Simulation summary

We ran PBEsol on cubic aluminum indium phosphide Al3InP4 (P-43m, #215) and found that its lowest optical phonon at the zone centre (negative if imaginary) is 91.32 cm⁻¹.
When monoclinic magnesium cadmium zinc selenide Mg2CdZnSe4 (Pm, #6) (+1% uniaxial strain along [100]) is calculated with PET-MAD-S 1.6 (machine-learned potential), the lowest optical phonon at the zone centre (negative if imaginary) is 46.58 cm⁻¹.
We ran PBE on monoclinic intermetallic Ti2W3 (C2/m, #12) and found that its lowest optical phonon at the zone centre (negative if imaginary) is 117.9 cm⁻¹.
When cubic strontium hafnium titanium oxide Sr2HfTiO6 (Fm-3m, #225) is calculated with PBEsol, the lowest optical phonon at the zone centre (negative if imaginary) is -136.1 cm⁻¹, the mean electronic relative permittivity is 5.226, the long-wavelength refractive index (mean over directions) is 2.286 and the birefringence (extraordinary less ordinary index) is 0.000.